Calculated properties

[PBEsol ΔSCF on r2SCAN+rVV10 geometries] pristine monoclinic HfO2(-111), surface Hf atom (bonded to 6 O and H; 1.1 Å below the adsorbate-free surface's top heavy atom) beside intact adsorbed B2H6, coverage 0.76 × 10¹⁴ cm⁻² (remark: its lab check passed, but had no case like this; at best metastable, as a reacted form is lower; less sure for a transition metal in a compound): core-level Hf 4f7/2 binding-energy shift (relative to the substrate's own line) = 0.20 eV
[PBEsol ΔSCF on r2SCAN+rVV10 geometries] OH-terminated α-cristobalite SiO2(101) bearing 4.9 single Si–OH groups per square nanometer, Hf atom (in C5H7HfO2; bonded to 2 O and 5 C, and to O of the surface) of the adsorbed product of the step O-Hf(C5H5)(NMe2)(OH)* + H2O → O-Hf(C5H5)(OH)2* + HNMe2 (earlier: HfCp(NMe2)3 binds at O-H and loses NMe2 as HNMe2, then H2O replaces the grafted group's NMe2 with OH, releasing HNMe2), coverage 0.61 × 10¹⁴ cm⁻² (remark: not checked against measurements; the product may have lower forms; less sure for a transition metal in a compound): core-level Hf 4f7/2 binding-energy shift (relative to Hf bonded to 3 N and 5 C in gaseous HfCp(NMe2)3) = 1.90 eV